Q: What does r2SCAN on r2SCAN+rVV10 geometries give for a surface O atom (bonded to Si, and to C of the adsorbate; 1.3 Å below the adsorbate-free surface's top heavy atom) beside reacted CO (turned into C2H3O (with CH3 from the slab, on O)) on (101) surface of α-cristobalite SiO$_{2}$ with OCH$_{3}$ at a coverage of 4.9 nm⁻² (coverage 0.61 per nm²) (remark: other products may be lower)?
A: The Bader atomic charge q(O) in the electronic ground state is -1.41 e and the q$_{Bader}$(O) with the core hole (hole charge included) is -0.80 e.

Q: What does transition-state theory with Eckart tunneling on PBE0-D3(BJ)//ωB97X-D3(BJ) give for the oxidative addition reaction RhCl3 + CH4 → RhH(CH3)Cl3 in the gas phase (remark: the same calculation in ωB97M-V missed its lab check on rates; a ground state's spin is unsure; a lower saddle may exist; needs a change of spin, so may be far slower; may be far slower at low pressure; a path in another spin may be far faster)?
A: The log10 of the high-pressure-limit rate constant (cm³ molecule⁻¹ s⁻¹) for the triplet pathway at 100 °C is -25.2, the log10 of the high-pressure-limit rate constant (cm³ molecule⁻¹ s⁻¹) for the triplet pathway at 200 °C is -22.4, the log10 of the high-pressure-limit rate constant (cm³ molecule⁻¹ s⁻¹) for the triplet pathway at 300 °C is -20.5 and the log10 of the high-pressure-limit rate constant (cm³ molecule⁻¹ s⁻¹) for the triplet pathway at 400 °C is -19.2.

Task: estimate the optB88-vdW//rev-vdW-DF2 result for the reaction 2 Ni(iPr-dad)2(g) + SiHCl3(g) + 13 H2(g) → Ni2Si(s) + 16 C2H4(g) + 3 HCl(g) + 8 NH3(g) (iPr-dad: 1,4-diisopropyl-1,4-diazabutadiene) (remark: this method missed its lab check, putting depositions too far uphill).
Answer: reaction energy without zero-point or thermal corrections 7.14 eV, thermodynamic driving force as ΔG of reaction at 200 °C, each gas at 1 bar -2.59 eV, thermodynamic driving force as ΔG of reaction at 300 °C, each gas at 1 bar -4.78 eV and thermodynamic driving force as ΔG of reaction at 400 °C, each gas at 1 bar -6.90 eV

Q: What does ωB97X-D3(BJ) give for the insertion IrCl3(g) + SiF2(g) → Ir(SiClF2)Cl2(g)?
A: The product Ir-Cl distance for the bond that was broken is 3.55 Å, the Mayer bond order of the broken Ir-Cl bond in the product is 0.04, the new Ir–Si bond length in the product is 2.30 Å, the MBO of the newly formed Ir–Si bond in the product is 1.05, the new Si–Cl bond length in the product is 2.02 Å and the MBO of the newly formed Si–Cl bond in the product is 1.23.

Q: What does TASK give for a V_O–2H complex near the o-HfO$_{2}$(100)/a-SiO$_{2}$ interface (0.3 Å into the orthorhombic HfO2 from interface 1) (remark: one site in one model; a metastable level in HSE06; the same calculation in HSE06 missed its lab check)?
A: The E(+2/+1) − E$_{v}$, orthorhombic HfO$_{2}$ is 4.98 eV and the E(+1/0) − E$_{v}$, orthorhombic HfO$_{2}$ is 2.16 eV.

Task: estimate the rev-vdW-DF2 in Quantum ESPRESSO on VASP's geometries result for the WSSe/BP bilayer (WSSe as S-W-Se from the bottom, BP uppermost) in AbA Ba stacking (sites lettered from the bottom, anions in capitals, strained to a common lattice) (remark: not checked against measurements; a Janus layer's step is sensitive to this code's pseudopotentials).
Answer: electrostatic potential difference (vacuum above minus vacuum below) 712.8 mV

Task: estimate the rev-vdW-DF2 result for Ru(C6H6)(chd) adsorbed on Al-terminated RuAl(100) precovered with 1.9 CH3CH(CH2)CH3 per nm² (1.61 nm² cell, chd: 1,3-cyclohexadiene).
Answer: minimum adsorbate–surface C–Al distance 2.12 Å, longest Ru-C bond length in the adsorbate 2.30 Å and longest intra-adsorbate C-C bond length 1.57 Å

Q: What does r2SCAN ΔSCF on r2SCAN+rVV10 geometries give for an I atom (bonded to Si; one of 2 alike) of intact adsorbed SiI4 on hydroxylated monoclinic HfO2(-111), with 2.3 terminal OH and 2.3 bridging OH per nm² (coverage 0.76 per nm²) (remark: not checked against measurements; partly dissociated, with a bond stretched by over 18%; at best metastable, as a reacted form is lower)?
A: The I 3d5/2 binding energy minus that of I bonded to Si in gaseous SiI$_{4}$ is -1.61 eV, the initial-state component of the I 3d5/2 binding energy shift with respect to I bound to Si in gaseous SiI$_{4}$ is -0.56 eV and the core-hole screening part of the I 3d5/2 CLS relative to I bonded to Si in an isolated SiI$_{4}$ molecule is -1.05 eV.

Q: What does r2SCAN+rVV10 give for a free-standing (100) nanosheet of β-Ga$_{2}$O$_{3}$ (C2/m) containing 6 layers of cations (indexed on a 12.2 × 3.0 × 5.8 Å cell, 2×1 cell, bare, doped with 1 Sc for Ga per 35 Å² cell, dopants in the second cation layer) (remark: not checked against measurements)?
A: The solution energy (taking up bixbyite Sc2O3 and giving off β-Ga2O3) is 0.276 eV per Sc and the change in vacuum-level offset upon doping (face nearer the dopants minus far face) is -0.17 eV.

Task: estimate the rev-vdW-DF2 result for IrCp(CO)2 adsorbed on Ir(211) precovered with 5.5 H per nm² (1.82 nm² cell) (remark: this method missed its lab check on clean surfaces; an adsorbate's ring lies on the surface, and has nearly left its metal).
Answer: binding energy to the surface (negative if bound) -3.63 eV

Q: What does HSE06 on r2SCAN geometries give for a Zn atom (with a share of the trapped electrons; neighbours O at 1.97, 2.02 and 2.18 Å; nearest metal Zn at 2.45 Å; 1.6 Å from the defect) at an O vacancy with one H 3.9 Å away (charge -1; as H on metal; the missing O was bonded to 1 Ga and 3 Zn; the metals nearest to the vacant site are Zn at 1.5 Å, Zn at 1.6 Å, Zn at 1.8 Å, Zn at 2.0 Å and Zn at 3.3 Å) in amorphous Ga-Zn oxide (Ga:Zn = 1:2) (remark: such values missed their lab check; a learned potential made the glass; metals trap two of the electrons, and in HSE06 such forms are almost never as stable as charge +1)?
A: The ⁶⁷Zn C_Q is -22.2 MHz and the asymmetry parameter of the nuclear quadrupole interaction is 0.72.

Q: What does optB86b-vdW on r2SCAN geometries give for dissolved W in Au (Fm-3m) (remark: the same calculation in r2SCAN missed its lab check on differences between solutes)?
A: The equilibrium activation enthalpy of vacancy-assisted diffusion, with its most stable site as the zero of energy is 2.27 eV.